Calculated properties

- W on Ga's site with added H near the interface of amorphous SiO2 on amorphous InGaZnO4, 0.3 Å into the amorphous InGaZnO4 from interface 1: DFT-HSE06 (remark: one site in one model; shallow levels aren't counted; the passivant doesn't stay bonded at the defect; its depth differs with its charge) stable charge state at the VBM of amorphous InGaZnO₄ 4 e, stable charge state at the CBM of amorphous InGaZnO₄ 2 e
- α-Al2O3 (R-3c), La on Al's site next to Si on Al's site, charge 0, spin 1/2, about C1 symmetry, nucleus: O with 1 Si at 1.69 Å and 3 Al at 1.89 to 2.10 Å, 1.69 Å from the atom with the most spin: PBEsol on HSE06 geometries (remark: this charge is never the stable one; the sign means little, as η is near 1) ¹⁷O CQ -2.84 MHz
- a-InGaO (In:Ga = 1:1), O atom (bonded to 1 In and 2 Ga at 1.90 to 2.08 Å), defect-free quenched configuration #6: r2SCAN with semicore states (remark: such values missed their lab check; a learned potential made the glass) NQCC C_Q for ¹⁷O 5.08 MHz
- shorted metal-ferroelectric-metal structure of Pca2_1 ZrO₂(001) with W(110) as top and bottom electrodes, 8 cation planes thick, bcc W strained to fit the film, abrupt single-domain model, polarization counted from cubic fluorite, with 1/2 N added for each outermost cation at its top interface, polarized away from the top interface: LDA on r2SCAN+rVV10 geometries (remark: not checked against measurements) change in electron barrier height at the top interface relative to the stoichiometric interface -0.08 eV